First-principles data

[ωB97M-V without VV10//ωB97X-D3(BJ)] gaseous Zr(NH2)3, name: triamidozirconium: total dipole moment = 0.00 D
[r2SCAN+rVV10] PSG with a cation fraction P/(P + Si) of 1/9 (model Si32P4O74), one Cl2 molecule, energetically preferred site in one glass model, centered 2.89 Å from the nearest atom of the unperturbed network, closest approach Cl–O at 3.06 Å, guest at rest (remark: the glass is a bond-switching model): Bader charge q_mol of the molecule = 0.01 e, molecular bond length = 1.976 Å, maximum host-atom displacement = 0.16 Å, E_strain (glass) = 0.05 eV
[transition-state theory on optB88-vdW//r2SCAN+rVV10] Cu (111), bare, reaction [C4H9S]* + Ru(dmbd)(CO)3 → [C4H9S]Ru(dmbd)(CO)2* + CO (Ru(dmbd)(CO)3 = tricarbonyl(2,3-dimethylbutadiene)ruthenium) at a full inhibitor layer of butanethiol (bound by BuSH → C4H9S* + ½ H2; 6.1 per nm²), less one molecule per cell,, A = 1.48 nm², P = 10 Pa (remark: not checked against measurements; a higher saddle may lie on the way; a spectator ligand has slipped on or left its metal; with estimated vibrations): decadic logarithm of the rate coefficient in s⁻¹ for reaction out of the adsorbed state at 250 °C = -24.4
[RPBE on rescaled rev-vdW-DF2 geometries] diffusion of subsurface C toward the Si-terminated NbSi2(10-12) surface, θ_C = 1.0 nm⁻², IS: lowest subsurface minimum at depth ≤ 2.15 Å, FS: lowest on-surface minimum (remark: not checked against measurements; a host atom moved far off its site): overall classical barrier height (ZPE excluded) = 0.54 eV
[r2SCAN+rVV10] substrate-free HfO2 film with a thickness of 6 cation layers, cut parallel to the (100) plane of the polar Pca21 crystal, polarization along c, HF adsorbed on both sides, 2 per side per 25 Å² surface cell (remark: not checked against measurements; sensitive to the arrangement of H): magnitude of the vacuum potential step across the slab = 0.00 eV, ionization energy shift with respect to the bare film (referenced to the bulk band edge, average of both faces) = -0.45 eV
[scalar-relativistic MP2] an isolated pair of neutral Fe atoms, lowest electronic state found, relative to the separate atoms (remark: not checked against measurements; far from CCSD(T), as second order isn't enough): interaction potential at an internuclear distance of 1 Å = 51.25 eV, interaction potential at an internuclear distance of 1.1 Å = 24.37 eV, interaction potential at an internuclear distance of 1.2 Å = 8.195 eV, interaction potential at an internuclear distance of 1.3 Å = -1.804 eV, interaction potential at an internuclear distance of 1.4 Å = -7.920 eV, interaction potential at an internuclear distance of 1.5 Å = -7.279 eV
[DD-r2SCAN] sinoite (Si2N2O), O vacancy (VO), lowest-energy configuration for each charge state (remark: the supercell may bias an open shell's anisotropy; not checked against measurements): sensitivity of the defect formation energy to biaxial tensile strain in the (001) plane, charge state -1, electron chemical potential at the VBM = 169 meV/%, strain coefficient of the formation energy for uniaxial stress along [100], tension positive, charge state q = -1, E_F = VBM = 135 meV/%
[HSE] ordered Hf0.5Zr0.5O2 in #4, substitutional Si impurity at the O site (SiO), ordered alloy structure, 2a position with a local environment of 2 Zr, 1 Hf and 1 O, site–neighbour distances averaging 2.21 Å (remark: a charge may not be stable; the host's gap may be too narrow): (2+/+) CTL above the VBM = 3.96 eV, (2+/+) CTL below the CBM = 1.78 eV, (+/0) CTL above the VBM = 3.99 eV, (+/0) CTL below the CBM = 1.76 eV
[rev-vdW-DF2 on r2SCAN+rVV10 geometries] LaAlO3 glass, reaction La-O + H2O → La-OH + H-O of one molecule with one La-O bond, at the bond with the lowest-energy activated complex found (remark: barely checked against measurements; a learned potential made the glass; probably about 0.2 eV too low, to judge by coupled cluster on molecules; the search is unsure in glasses with a metal; the molecule may have easier ways to react; the attacked bond doesn't fully break): energy barrier relative to the most stable pre-reaction complex at the bond = 0.03 eV
[r2SCAN+rVV10//rev-vdW-DF2] the reaction CH2CCHC* → CHCCHC* + H* on Ru(10-11) (remark: not checked against measurements): reaction energy for separately adsorbed reactants and products = -0.47 eV
[LDA] boron-doped zinc blende Ga0.75Sc0.25N, 8.33 at.% on the cation sublattice, fully relaxed, single Ga32Sc12B4N48 SQS (remark: not checked against measurements): a = 4.484 Å
[transition-state theory on ωB97M-V//r2SCAN+rVV10] amorphous SiO2 with 4.1 OH/nm², reaction O-H* + SiH2(NEt2)2 → O-SiH(NEt2)2* + H2 (SiH2(NEt2)2 = bis(diethylamino)silane), A = 1.45 nm², P = 10 Pa (remark: r2SCAN+rVV10 missed its lab check on sticking probabilities; one patch of a glass that a learned potential made; the adsorbed and transition states count from slightly different forms of the surface; the slab has a lower form; with estimated vibrations): decadic logarithm of the rate coefficient in s⁻¹ for reaction out of the adsorbed state at 250 °C = -3.0
[LAK on r2SCAN geometries] InGaZnO4 in the amorphous phase, O atom (neighbours Ga at 1.85 Å (which has 3 O), Ga at 1.89 Å (4 O), In at 2.16 Å (5 O); 3.09 Å from the defect) at an O vacancy (charge +1; the missing O was bonded to 1 In, 1 Ga and 2 Zn; nearest metals Ga at 1.9 Å, Zn at 2.2 Å, Zn at 2.3 Å, In at 2.4 Å and Zn at 3.3 Å) (remark: not checked against measurements; a learned potential made the glass; it may ionize in a larger cell; this form is never the stable one in HSE06): A_iso(¹⁷O) = -64.9 MHz, smallest-magnitude principal component of the oxygen-17 hyperfine interaction = -55.6 MHz, ¹⁷O HFC tensor principal value of intermediate magnitude = -55.8 MHz, principal value of A(¹⁷O) with the largest magnitude = -83.4 MHz
[scalar-relativistic r2SCAN] isolated neutral Be–La diatomic system, energy: CM frame, scattering: classical, potential: repulsive part, state: lowest found (remark: not checked against measurements): momentum-transfer cross section at 100 eV = 2.72 Å², momentum-transfer cross section at 300 eV = 1.44 Å², momentum-transfer cross section at 1000 eV = 0.637 Å², momentum-transfer cross section at 3000 eV = 0.262 Å²
[r2SCAN+rVV10] Co 4-mer on monolayer hexagonal BN, lowest-energy 2D structure, lying flat: shortest Co-Co distance in the cluster = 2.26 Å, nearest-neighbour distance to surface N = 2.09 Å, net Bader charge of the cluster = 0.46 e, μ_spin(cluster), Hirshfeld = 8.1 μB, E_adh (vs. isolated cluster at its as-adsorbed geometry, positive if bound) = 0.73 eV
[DLPNO-CCSD(T)/CBS//B3LYP-D4 plus ωB97M-V/SMD solvation] Si–Ge oxidation reaction between HO2⁻ and the SiH2(OH)–GeH3 molecular cluster model of SiGe in aqueous solution, stepwise oxidation mechanism, 3 additional explicit waters, etchant concentration 1 mol/L (remark: this method missed its lab check; the change with temperature is unreliable; ωB97M-V's barriers for Ge and SiGe are far above those from measured etch rates): decadic logarithm of the Eyring–Polanyi rate per bond in s⁻¹ at 80 °C with etchant at 1 mol dm⁻³ = 7.0
[r2SCAN+rVV10//rev-vdW-DF2] surface reaction Co(CO)3(ad) → Co(CO)2(ad) + CO(ad) on Si-terminated CoSi2(111) after deposition of 16.1 Si atoms/nm², 1.12 nm² surface supercell (remark: this method puts whole depositions too far uphill): reaction energy for separately adsorbed reactants and products = -0.13 eV
[ωB97M-V//ωB97X-D3(BJ)] gas-phase dissociation IrCp(PF3)⁻ → Ir(PF3)⁻ + Cp (remark: not checked against measurements; a ground state's spin is unsure): energy change on dissociation at 0 K = 4.06 eV
[LAK ΔSCF on r2SCAN geometries] a-InGaZnO (In:Ga:Zn = 4:2:3), O atom (neighbours Zn at 2.02 Å (which has 4 O), Zn at 2.05 Å (4 O), Zn at 2.11 Å (4 O), In at 2.13 Å (5 O); 2.62 Å from the defect) at an O vacancy (charge 0; the missing O was bonded to 2 In, 1 Ga and 1 Zn; nearest metals In at 1.7 Å, Zn at 1.9 Å, In at 2.5 Å, Ga at 2.6 Å and Zn at 3.5 Å) (remark: not checked against measurements; a learned potential made the glass; it may ionize in a larger cell): O 1s chemical shift in binding energy, referenced to the average of all O sites in the defect-free film = -0.54 eV
[r2SCAN+rVV10] antipolar Pbca Hf0.5Zr0.5O2 co-doped with 6.25% Ga on the cation sublattice and 3.12% F on the anion sublattice, fully relaxed, single Hf15Zr15Ga2O62F2 SQS: cell volume per cation = 33.06 Å^3
[rev-vdW-DF2//r2SCAN+rVV10] initially bare RuO2(110), after replacing 0.9 O per nm² by 2 Cl each, reaction O(surface) + Cl2(g) → 2 Cl(surface) + 1/2 O2(g), surface unit cell of 1.18 nm² (remark: not checked against measurements): cumulative average reaction energy up to this coverage, starting from zero = -1.62 eV
[r²SCAN] polar Pca2₁ HfO2 with cation-site fractions of 3.12% Al and 3.12% Ta, fully relaxed, single Hf30AlTaO64 SQS (remark: not checked against measurements): mean optical dielectric constant = 4.70
[a collision-limit estimate on PBE0-D3(BJ) with Lindemann falloff] gas-phase reaction Co(iPr-dad)2 → Co(iPr-dad) + iPr-dad, iPr-dad: 1,4-diisopropyl-1,4-diazabutadiene (remark: not checked against measurements; a ground state's spin is unsure): log₁₀ k_ub (s⁻¹), upper bound at T = 300 °C and p(N2) = 100 Pa = -7.5
[RPBE//rev-vdW-DF2] AlH2F(ads) on W(110) (remark: the same calculation in rev-vdW-DF2 missed its lab check on binding energies; some starts fell apart, so it may be short-lived): harmonic free energy of adsorption at 10 Pa and 200 °C = -1.63 eV, harmonic free energy of adsorption at 10 Pa and 300 °C = -1.38 eV, harmonic free energy of adsorption at 10 Pa and 400 °C = -1.14 eV
[HSE] diamond cubic Si, complex formed by the C interstitial and Al at a substitutional site (C_i–Al_Si), charge 0, spin 1/2, about C2v symmetry, nucleus: Si with 4 Si at 2.35 to 2.36 Å, 8.95 Å from the atom with the most spin, mean of 4 alike (remark: rough, as it's sensitive to the k-mesh; the isotropic part lacks core polarization): Fermi-contact hyperfine coupling a for silicon-29 = -4.40 MHz, anisotropic part b of the silicon-29 hyperfine interaction (where A∥ = a + 2b) = -0.22 MHz
[r2SCAN+rVV10] wurtzite Al0.67Sc0.33N containing 8.33 at.% indium relative to total cations, fully relaxed, single Al28Sc16In4N48 SQS: average Bader charge per Al atom = 2.49 e, average Bader charge per Sc atom = 1.88 e, average Bader charge per In atom = 1.53 e, average Bader charge per N atom = -2.21 e
[r2SCAN-D4//PBE0-D3(BJ)] gas-phase reaction TiI3 → TiI2 + I: bond dissociation enthalpy at 298 K = 298.9 kJ mol⁻¹
[r2SCAN-D4//ωB97X-D3(BJ)] gas-phase dissociative ionization e⁻ + Al(C5Me5)Me2 → AlMe2 + C5Me5⁺ + 2 e⁻ (remark: not checked against measurements): thermochemical threshold at 0 K = 9.63 eV
[r2SCAN+rVV10] one Kr atom on free-standing monolayer h-BN with a ten-atom hole (two fused rings) whose 8 rim atoms each carry one H, at the top of the barrier to passing through, sides of the relaxed defect inequivalent, one called upper: highest harmonic vibrational frequency of the guest (sheet fixed) = 107 1/cm
[RPBE//r2SCAN+rVV10] AlN(10-10) with full NH2 coverage of the surface Al sites and full H coverage of the surface N sites (one per site), reaction N-H* + ZnEt2 → N-ZnEt* + C2H6 (first ligand exchange), surface cell area 0.93 nm² (remark: not checked against measurements): precursor-state adsorption energy before reaction (negative = bound) = 0.54 eV, reaction energy from separated reactants to separated products = -0.61 eV, energy of the separated products relative to the separated reactants, at the best site found = -0.73 eV, reaction energy to the adsorbed product state, referenced to the separated reactants, before desorption = -0.33 eV, desorption energy E_des (gaseous product) = -0.28 eV
[LC-ωPBE-D3(BJ)/SMD//B3LYP-D4 with no outer waters and a literature proton hydration energy] aqueous half-reaction [RuO2F(OH)(H2O)] + H2O + 2 e⁻ ⇌ [RuF(OH)5]²⁻ (remark: the same calculation in ωB97M-V/SMD missed its lab check; the method's mean absolute error on like measurements is 0.44 V; a species may have a lower form): standard potential E° vs. SHE = 0.75 V
[HSE] zinc-blende SiGe in F-43m, B on Si's site next to a vacancy of Si, an ordered alloy, charge 0, spin 1/2, about Cs symmetry, nucleus: Si with 4 Ge at 2.41 Å, 6.1 Å from the atom with the most spin (remark: the isotropic part lacks core polarization): Fermi-contact hyperfine coupling a for silicon-29 = -10.0 MHz, anisotropic part b of the silicon-29 hyperfine interaction (where A∥ = a + 2b) = -1.81 MHz